Simulation summary

Crystal, Case, Functional, Remark, Thermodynamic energy threshold E_thr at 0 K [eV]
gas-phase ion-pair formation e⁻ + GeCl2(NCMe) → GeCl(NCMe)⁺ + Cl⁻ + e⁻, NCMe: acetonitrile, PBE0-D3(BJ)//ωB97X-D3(BJ), not checked against measurements, 6.52